DFT results

compound & system & method & remark & result \\
\hline
m-ZrO$_2$ (111) slab in vacuum (P21/c, 3 cation layers) & with 4 adsorbed H$_2$O per face in a 49 Å² surface unit cell & r2SCAN+rVV10 & not checked against measurements & Δd_1,2/d$_{bulk}$ (cation layers counted from the surface, average of both surfaces) 0.3 % \\
t-Hf$_{0.5}$Zr$_{0.5}$O$_2$ (001) slab in vacuum (P42/nmc, 6 cation layers) & indexed using lattice parameters 3.6, 3.6 and 5.2 Å, alternating planes of hafnium and zirconium, uptake of 2 H$_2$O per 26 Å² cell on each face & r2SCAN+rVV10 & not checked against measurements; it may have no barrier to the lower form; only metastable & Δd_1,2/d$_{bulk}$ (cation layers counted from the surface, average of both surfaces) 2.8 %; Δd_2,3/d$_{bulk}$ (cation layers counted from the surface, average of both surfaces) 1.9 %; Δd_3,4/d$_{bulk}$ (cation layers counted from the surface, average of both surfaces) 0.2 % \\
isolated slab of 8 cation layers cleaved from bulk α-Al$_2$O$_3$ (corundum, R-3c) along the (01-12) plane & indices for (a, b, c) = (4.8, 4.8, 13.0) Å, 3 H$_2$O(ads) per 24 Å² on each side & r2SCAN+rVV10 & not checked against measurements & Δd_1,2/d$_{bulk}$ (cation layers counted from the surface, average of both surfaces) 1.6 %; Δd_2,3/d$_{bulk}$ (cation layers counted from the surface, average of both surfaces) -0.1 %; Δd_3,4/d$_{bulk}$ (cation layers counted from the surface, average of both surfaces) 0.1 %; Δd_4,5/d$_{bulk}$ (cation layers counted from the surface, average of both surfaces) 0.0 % \\
a free-standing (100) film of 6 cation layers cut from monoclinic (P21/c) HfO2 & with 1 × (O added as a peroxide) on each face per 27 Å² cell & r2SCAN+rVV10 & not checked against measurements & bulk-referenced out-of-plane strain between cation planes 1 and 2 (labeled from the higher-vacuum-level side) -1.7 %; bulk-referenced out-of-plane strain between cation planes 2 and 3 (labeled from the higher-vacuum-level side) 0.0 %; bulk-referenced out-of-plane strain between cation planes 3 and 4 (labeled from the higher-vacuum-level side) -0.2 %; bulk-referenced out-of-plane strain between cation planes 4 and 5 (labeled from the higher-vacuum-level side) 0.2 %; bulk-referenced out-of-plane strain between cation planes 5 and 6 (labeled from the higher-vacuum-level side) -1.5 % \\
freestanding anatase-phase (I41/amd) TiO$_2$ nanosheet with (112) faces and 6 cation layers & 1 O removed per 29 Å² of each surface, with 2 F added in place of each & r2SCAN+rVV10 & not checked against measurements & Δd_1,2/d$_{bulk}$ (cation layers counted from the surface, average of both surfaces) -0.3 %; Δd_2,3/d$_{bulk}$ (cation layers counted from the surface, average of both surfaces) 0.1 %; Δd_3,4/d$_{bulk}$ (cation layers counted from the surface, average of both surfaces) -0.1 % \\